Simulation summary

With DFT-PBEsol, we obtain for CaGe2S2 (P-3m1) a theoretical density of 3.45 g/cm³, an energy relative to the most stable decomposition products of 43 meV per atom and a Fermi-level density of states of 0.02 per eV per atom.
With DD-r2SCANH with spin-orbit coupling, we obtain for Ga2MoO6 (gallium molybdenum oxide) (P42/mnm) a bandgap difference (lowest direct − fundamental, DD-r2SCANH) of 0.00 eV.
With DFT (r2SCAN), we obtain for Li2NiGeO4 (P4122) a theoretical density of 5.00 g/cm³, an energy relative to the most stable decomposition products of 5 meV per atom and a cohesive energy per atom of 4.77 eV/atom.
Calculations on Cs2RbBaBiZrTe3 (P21/c) with DFT (r2SCAN) yield a magnetic moment per atom of 0.00 μB per atom.